Computed values

double perovskite Gd2ZnTiO6 | r²SCAN and HSE06 | electronic permittivity: 4.61 | ionic permittivity: 26.7 | refractive index: 2.15 | birefringence: 0.042 | reflectance below the gap: 0.133 | electronic polarisability: 15.2 Å³ per formula unit
NbRuSb half-Heusler | HSE06 | electronic permittivity: 18.2 | refractive index: 4.27 | birefringence: 0.000 | reflectance below the gap: 0.385 | electronic polarisability: 11.9 Å³ per formula unit